[PBEsol] Sr5S4Se (space group No. 12): lowest optical phonon at the zone centre (negative if imaginary) = 78.41 cm⁻¹
[r2SCAN+D3(BJ)-ATM] Na2AgTlF6 (space group No. 146), neutral interstitial Tl, 30-atom host supercell (remark: doubtful): net spin moment of the cell = 0.125 μB, largest spin moment on one atom = 0.036 μB
[WC] Sc4AsS3(100) surface (space group No. 139), 10.4-Å-thick slab: work function = 3.0 eV
[HSE06] Nb2MoAl3N6 (space group No. 156), neutral H in an interstitial position, 48-atom simulation cell, with respect to the elemental phases (remark: doubtful: it includes the strain energy of another functional's geometry): formation energy = -1.0 eV
[TM] Y4SiPTeSe (space group No. 10): density of states within about 0.4 eV of the Fermi level = 0.265 states/eV per atom, energy of mixing from Y4SiPSe2 and Y4SiPTe2 in the P2/m structure = 14.38 meV/atom
[LDA] K2TaNbO6 (space group Imm2) (remark: doubtful: it includes the strain energy of another functional's geometry): energy of mixing from KNbO3 and KTaO3 in the Amm2 structure = 3.152 meV/atom
[PBEsol] PdCu2Al(110) surface (space group No. 216), 6.3-Å-thick slab (remark: doubtful): density of states within about 0.2 eV of the Fermi level = 0.444 states/eV per atom
[r2SCAN+D3(BJ)] CdAt2 (space group No. 164): calculated band gap = 1.8 eV